Simulation summary

When the CaAl₂O₄(010) surface [P2₁/m] (3.8 Å thick layer) is calculated with HSEsol, the E_vac − E_CBM is 1.26 eV.